Calculated properties

r2SCAN+rVV10 predicts that polar orthorhombic Hf0.5Zr0.5O2 (space group 29) with cation-site Y at 6.25% and compensating O vacancies on 1.56% of the O sublattice (stress-free, one quasi-random Hf15Zr15Y2O63 cell, single domain, axis 1 the long one and 3 along the polarization as counted from fluorite) (remark: not checked against measurements) has a piezoelectric coefficient e33 of -1.43 C/m², a piezoelectric coefficient e31 of -1.29 C/m², a piezoelectric coefficient e32 of -1.58 C/m², a piezoelectric coefficient e15 of -0.18 C/m² and a piezoelectric coefficient e24 of 0.65 C/m². r2SCAN-D4//PBE0-D3(BJ) gives the gas-phase reaction Si(NMe2)4 + NH3 → Si(NH2)(NMe2)3 + HNMe2 (remark: not checked against measurements) a reaction enthalpy ΔHr at T = 298 K of 6.3 kJ mol⁻¹. rev-vdW-DF2 gives adsorbed SiH3OC(CH3)(CHC(CH3)(O)) on Ir(111) (remark: a lower, chelated state may have been missed) a minimum adsorbate–surface O–Ir distance of 2.13 Å, a minimum adsorbate–surface C–Ir distance of 2.11 Å, a longest C-C bond length in the adsorbate of 1.51 Å, a longest C–O bond in the adsorbed species of 1.43 Å, a length of the O–Si bond in the adsorbed state of 1.70 Å and a longest Si–H bond in the adsorbed species of 1.50 Å. optB88-vdW//r2SCAN+rVV10 predicts that the reaction HfCp(NMe2)3 → C11H22HfN3* + H* (by C-H scission; HfCp(NMe2)3 = (cyclopentadienyl)tris(dimethylamido)hafnium) at a full inhibitor layer of 1-octanethiol (bound by OctSH → C8H17S* + ½ H2; 6.1 per nm²) on bare Cu(111) slab (1.48 nm² cell) (remark: not checked against measurements; a structure isn't fully relaxed; a surface atom is drawn up, over an unknown barrier; from a constrained structure, not a true saddle; its electronic state is in doubt) has a transition-state energy relative to the separated reactants of 3.75 eV, an activation barrier relative to the adsorbed state of 4.47 eV and a transition-state energy difference between the inhibited and uninhibited surfaces (inhibited − uninhibited, each at its best site) of 4.29 eV. dielectric-dependent range-separated hybrid r2SCAN predicts that free-standing h-BN monolayer with an Al adatom has an equilibrium charge state at midgap of 0.00 e, a highest accessible stable charge state q of 1 e and a lowest stable charge state of -1 e. RPBE//rev-vdW-DF2 gives the elementary step Mo(NH3)F* → MoF* + NH3* on the Mo/N termination of β-Mo2N(001) an intrinsic activation energy of the surface step, from the adsorbed reactant of 0.20 eV. DFT (r2SCAN) predicts that a free-standing 0.96 nm diameter [2-1-10] nanowire of Os (space group P63/mmc) (14 atoms per repeat) (remark: not checked against measurements; magnetic here, unlike the bulk, perhaps spuriously) has an energy per atom relative to the bulk crystal at 0 K of 1.411 eV atom⁻¹ and an effective surface energy γ_eff at 0 K (excess energy per nominal area) of 3.85 J/m^2. HSE06 on r2SCAN geometries gives heavily gallium-doped ZnO (P63mc, 6.25% of the zinc replaced, 2.6×10²¹ dopant atoms/cm³) (periodic array of neutral dopants, at the undoped r2SCAN lattice, no spin-orbit coupling) (remark: not checked against measurements) a Fermi level referenced to the CBM in the charged, jellium-compensated undoped cell with as many conduction electrons of 1.854 eV. harmonic transition-state theory on optB88-vdW//rev-vdW-DF2 gives the reaction TiCpCl3* → Ti(cyclo[CCHCHCHCH])Cl3* + H* on Al-terminated γ-TiAl(110) (remark: the same calculation in rev-vdW-DF2 missed its lab check on barriers) a log10 of the forward rate constant in s⁻¹ at 200 °C of 1.7, a log10 of the forward rate constant in s⁻¹ at 300 °C of 3.5, a log10 of the forward rate constant in s⁻¹ at 400 °C of 4.9, a log10 of the reverse rate coefficient in s⁻¹ per surface site at 300 °C, for unit coverages of the reacting species of -2.7 and a common logarithm of the reaction probability per molecule striking the surface from the gas at 300 °C of -4.2. DFT (r2SCAN) predicts that Mg-Hf co-doped wurtzite Al0.67Sc0.33N with 8.33% Mg and 8.33% Hf on the cation sites (stress-free, one quasi-random Al24Sc16Hf4Mg4N48 cell) has an open-circuit longitudinal sound velocity along the c axis of 7.41 km s⁻¹. B3LYP-D4/C-PCM with no outer waters gives [Sn(C6H4O2)(H2O)2](aq) (distorted seesaw, singlet, ligand bound by 2 phenolic O; ligand, in any protonation state: catecholate) a highest vibrational wavenumber in the harmonic approximation of 3827 cm-1. hybrid DFT (HSE06) gives polar orthorhombic (Pca21) ZrO2 with Sc on 6.25% of the cation sites, compensating vacancies on 1.56% of the O sites and uncompensated vacancies on 3.12% of the O sites (stress-free, one quasi-random Zr30Sc2O61 cell, single domain, axis 1 the long one and 3 along the polarization as counted from fluorite) (remark: not checked against measurements) a piezoelectric coefficient e33 of -1.51 C/m², a piezoelectric coefficient e31 of -1.52 C/m², a piezoelectric coefficient e32 of -1.49 C/m², a piezoelectric coefficient e15 of -0.22 C/m² and a piezoelectric coefficient e24 of 0.62 C/m². scalar-relativistic r2SCAN gives an isolated system of one neutral strontium atom and one neutral silver atom (lowest electronic state found, spin-unrestricted) a number of spin-up minus spin-down electrons with the atoms 1.4 Å apart of 1, a number of spin-up minus spin-down electrons with the atoms 1.5 Å apart of 1, a number of spin-up minus spin-down electrons with the atoms 1.6 Å apart of 1, a number of spin-up minus spin-down electrons with the atoms 1.8 Å apart of 1, a number of spin-up minus spin-down electrons with the atoms 2 Å apart of 1 and a number of spin-up minus spin-down electrons with the atoms 2.2 Å apart of 1. RPBE//r2SCAN+rVV10 predicts that the etch step *RuOF2 + *F → RuOF3(g) (the Ru is an adatom, and takes F from the terrace) on Ru(0001) with a terrace F density of 1.0 per nm² (1.01 nm² cell) (remark: not checked against measurements; the open-shell product is less sure) has a max_(i<j) (Ej − Ei) along the reaction path, including desorption of 3.17 eV. ωB97M-V/SMD//B3LYP-D4 predicts that Ge–Si bond cleavage in Ge(SiH3)(OH)2-SiH3 (a cluster model of SiGe) by HF in aqueous solution (3 further explicit waters, etchant at 1 mol/L, associative path) (remark: this method missed its lab check; the change with temperature is unreliable; ωB97M-V's barriers for Ge and SiGe are far above those from measured etch rates) has a Gibbs free energy barrier at 80 °C (largest rise from the reactants or any preceding minimum) of 158.7 kJ mol⁻¹ and a decadic logarithm of the Eyring–Polanyi rate per bond in s⁻¹ at 80 °C with etchant at 1 mol dm⁻³ of -10.6. r2SCAN-D4/SMD//B3LYP-D4 gives the aqueous cleavage of the Si-O bond of Si(OH)2-O in the ring Si(OH)2O(SiH2O) (a cluster model of strained SiO2) by HF with H3O⁺ (3 further explicit waters, etchant at 1 mol/L, its parts already together, associative path) (remark: this method missed its lab check) a Gibbs free energy barrier at 25 °C (largest rise from the reactants or any preceding minimum) of 32.4 kJ mol⁻¹ and a log10 of the pseudo-first-order Eyring rate constant per bond in s⁻¹ at 25 °C and 1 mol/L preassociated etchant of 7.1. ωB97M-V/SMD//B3LYP-D4 predicts that the attack of NH3(aq) that breaks the Si–N bond of Si(NHSiH3)2F-NHSiH3 (a cluster representing silicon nitride) (3 further explicit waters, etchant at 1 mol/L, associative path) (remark: this method missed its lab check; ωB97M-V's Si-N barriers are far below those from measured etch rates) has a Gibbs free energy barrier at 25 °C (largest rise from the reactants or any preceding minimum) of 74.6 kJ mol⁻¹, a decadic logarithm of the Eyring–Polanyi rate per bond in s⁻¹ at 25 °C with etchant at 1 mol dm⁻³ of -0.3 and a base-10 logarithm of the second-order rate constant per bond in L/(mol·s) from the Eyring equation at 25 °C and infinite dilution of -0.3. DFT (r2SCAN) gives C on Si's site next to interstitial Co in diamond cubic Si (space group Fd-3m) (charge 0, C2v symmetry, local vibrational mode: the highest of 3 found about its light atoms) (remark: further local modes may be missing) a fraction of the mode's kinetic energy localized on the defect's C atom of 0.82, a mode KE fraction on one Si (1.98 Å from defect C) of 0.09, a mode KE fraction on one Si at 1.99 Å from defect C (higher of 2 values) of 0.03, a kinetic energy fraction of the mode localized on the smaller contributor of the 2 Si neighbors at 1.99 Å from the defect C of 0.03 and a vibration angle of the defect's C atom from a ⟨111⟩ direction of 17 deg. B2GP-PLYP-D3(BJ)//ωB97X-D3(BJ) gives gaseous FeOCl2 (name: dichlorooxoiron) (remark: not checked against measurements) a VDE of the anion of 4.66 eV. ωB97X-D3(BJ) gives the gas-phase protolysis SiHCl3 + HCOOH → SiHCl2OCHO + HCl an entropy of activation at 298 K and 1 bar (singlet pathway, from separated reactants) of -175.9 J/(mol K) and a ZPE correction to the singlet barrier height measured from the isolated reactants of 4.0 kJ mol⁻¹. DD-RSH-CAM gives Y_Al in Al7BN8 (space group Cm) (an ordered alloy, on the 4b site with 4 N neighbours at a mean 1.90 Å) a d_min(Y–N), q = +3 of 2.15 Å, a distance of the Y atom from the lattice site, charge +3 of 0.37 Å, a d_min(Y–N), q = +2 of 2.14 Å, a distance of the Y atom from the lattice site, charge +2 of 0.31 Å, a d_min(Y–N), q = 0 of 2.12 Å and a distance of the Y atom from the lattice site, charge 0 of 0.08 Å. LAK on r2SCAN geometries predicts that a Zn atom (bonded to 4 O; 3.67 Å from the defect) at an O vacancy holding one H (charge -1; as H on metal; the missing O was bonded to 1 Ga and 2 Zn; nearest metals Ga at 1.8 Å, Zn at 2.0 Å, Zn at 2.6 Å, Zn at 3.2 Å and Zn at 3.7 Å) in amorphous indium gallium zinc oxide with an atomic ratio of In:Ga:Zn = 1:1:2 (remark: such values missed their lab check; a learned potential made the glass; it may ionize in a larger cell; metals trap two of the electrons, and in HSE06 such forms are almost never as stable as charge +1; includes a lasting rearrangement of the glass) has a zinc-67 quadrupolar coupling C_Q of 27.4 MHz. harmonic transition-state theory on optB88-vdW//rev-vdW-DF2 predicts that SiClCH3* → CH3* + SiCl* on Si-terminated IrSi(011) (lattice parameters b < a < c) (remark: the same calculation in rev-vdW-DF2 missed its lab check on barriers) has a log10 of the forward rate constant in s⁻¹ at 200 °C of 2.6, a log10 of the forward rate constant in s⁻¹ at 300 °C of 4.4, a log10 of the forward rate constant in s⁻¹ at 400 °C of 5.7 and a log10 of the reverse rate coefficient in s⁻¹ per surface site at 300 °C, for unit coverages of the reacting species of 5.2. LAK on r2SCAN geometries gives a Ga atom (neighbours O at 1.83, 1.85 and 1.89 Å; nearest metal Ga at 2.90 Å; 1.66 Å from the defect) with the most spin in its sphere at an O vacancy (charge +1; the missing O was bonded to 2 Ga and 1 Zn; nearest metals Ga at 1.7 Å, Ga at 1.9 Å, Zn at 2.3 Å, Ga at 3.6 Å and In at 3.8 Å) in InGaZnO4 in a low-density amorphous state at 4.75 g/cm³ (remark: not checked against measurements; a learned potential made the glass; the isotropic part lacks core polarization; this form is never the stable one in HSE06) an isotropic component of the ⁶⁹Ga hyperfine coupling tensor of 1016 MHz, a principal value of A(⁶⁹Ga) with the smallest magnitude of 963 MHz, an intermediate-magnitude principal component of the gallium-69 hyperfine interaction of 965 MHz and a principal ⁶⁹Ga HFCC (largest in magnitude) of 1121 MHz.